Calculated properties

According to r2SCAN+rVV10, KTi6Sb8 [P6/mmm] has a net magnetic moment μ of 0.00 μB/atom.

At the DFT (r2SCAN) level, Ag2In8As7Te3 [P1] shows a net magnetic moment μ of 0.00 μB/atom.

At the DFT (r2SCAN) level, CsCdScSe3 [Cmcm] shows a net magnetic moment μ of 0.00 μB/atom.

According to DFT (r2SCAN), PrGeBO5 [P31] (remark: 4f moments left out) has a net magnetic moment μ of 0.00 μB/atom.

At the r2SCANh level, Ca2Be13N10 [C2] shows a net magnetic moment μ of 0.00 μB/atom.

At the r2SCAN+U level, AgCaMo2O8 [P2_1, monoclinic] shows a net magnetic moment μ of 0.00 μB/atom.

At the DFT (r2SCAN) level, Cu2MgZr2 [P4/mbm, tetragonal] (remark: the magnetic order is undecided) shows a net magnetic moment μ of 0.00 μB/atom.

According to DFT (r2SCAN), C2HfN2TaZr2 [Cmmm, orthorhombic] has a net magnetic moment μ of 0.00 μB/atom.